Compound  Space group  System  Method  Remark  Calculated band gap [eV]  measured
HgZnSeS  Cc  -1.2% uniaxial strain along [010]  DSH  -  1.56  -
KSc$_{2}$F$_{7}$  Cmmm, orthorhombic  -  HSE06  -  8.34  -
Mg$_{2}$Zn$_{3}$CdS$_{2}$Se$_{4}$  P1, triclinic  -3% biaxial strain in the (100) plane  PBEsol  -  1.68  -
WSe$_{3}$  Im$\bar{3}$, cubic  -3% biaxial strain in the (001) plane  HSE06  -  0.00  -
Ba4PbO5  I4  +1% biaxial strain in the (001) plane  evGW0@r²SCAN  -  3.59  -
Sc2S  P4/nmm  +1.5% biaxial strain in the (100) plane  optB88-vdW  -  0.00  -
LaHgAsO  P4/nmm, tetragonal  -  SCAN+rVV10  doubtful: the gap is so narrow that the bands may be crossed or inverted  0.03  -
BeZnTe$_{2}$  Pmn2$_{1}$, orthorhombic  -2.4% uniaxial strain along [001]  HSE06  -  2.53  -
Ni$_{2}$Si  Fm$\bar{3}$m, cubic  on the lattice of Ir2Si  LDA  -  0.00  unstrained Ni2Si (Pnma): band gap 0 eV (metallic, no gap)
Cd$_{4}$HgSSe$_{4}$  R3m, rhombohedral  +0.8% biaxial strain in the (0001) plane  HSE06  -  0.95  -
Ba2HfZrO6  Fm-3m  at 20 GPa  MS1  -  4.01  -
V$_{3}$Mo$_{5}$  P4/mmm, tetragonal  -1.5% biaxial strain in the (001) plane, other dimensions held  PBEsol  -  0.00  -